DFT results

We ran HSE06+D3(BJ) on tantalum disulfide in R-3m ((0001) biaxial strain, ε = -2.4%) and found that its lowest optical-branch frequency at the BZ center (negative for an imaginary mode) is 248.5 cm^-1. When Zn3CdS2Te2 in R3m is calculated with PET-OMAD-S+D3(BJ) (machine-learned potential) (remark: without LO-TO splitting), the top zone-centre optical mode is 336 cm^-1. When Ga2Mn4VTa in I4/mmm is calculated with DFT-LDA (remark: doubtful), the magnetization M is 0.54 μ_B/atom. When Ga2NAs in P3m1 ((11-20) biaxial strain, ε_∥ = +1.5%, ε_⊥ = 0) is calculated with SevenNet-0 (machine-learned potential) (remark: without LO-TO splitting), the top zone-centre optical mode is 457 cm^-1. We ran DFT-LDA on Zr3Te in Pm-3n and found that its mean density of states in a window of roughly ±0.2 eV centred on E_F is 1.328 states/eV per atom. We ran HSE06 hybrid DFT on GeCu2O4 in Fddd (+1% biaxial strain in the (110) plane) and found that its computed energy band gap is 3.20 eV. When SnZn2GeN4 in I-4 (uniaxial strain ε = -1% along [001]) is calculated with PBEsol0+SOC, the computed energy band gap is 2.64 eV. We ran DFT (PBEsol) on RhAgSe2 in R3m and found that its elastic tensor component C44 is -13.29 GPa.